First-principles data

With PET-MAD-S 1.6+D3(BJ) (machine-learned potential), we obtain for Al7InP6As2 (C2, monoclinic) a volume per atom of 21.4 A^3/atom.

Calculations on Li2CrO3 (Cc) with DFT-PBE yield a volume per atom of 8.4 A^3/atom.

Calculations on CuAg3Br4 (P-43m, cubic) with r2SCAN+D4 yield a volume per atom of 27.8 A^3/atom.

Calculations on wurtzite SiGe (P63mc) with DFT-PBE yield a volume per atom of 21.9 A^3/atom.

With PET-OMat-S (machine-learned potential), we obtain for VCo2Al (Fm-3m) a volume per atom of 11.9 A^3/atom.

Calculations on TaNb2AlCN3 (Pmm2, orthorhombic) with DFT (r2SCAN) yield a volume per atom of 10.4 A^3/atom.

With DFT (LDA), we obtain for ZrSnS4 (C2/m, monoclinic) a volume per atom of 21.4 A^3/atom.

Calculations on cubic AlP with RPBE yield a volume per atom of 21.2 A^3/atom.